First-principles data

triclinic Sc2Te2S2O13 in P-1, no. 2 by r2SCAN -> energy above the ground-state hull 0.0 meV atom⁻¹, cohesive energy of the solid 4.95 eV/atom, density 4.01 g cm⁻³, formation enthalpy with spin-orbit coupling -2.024 eV/atom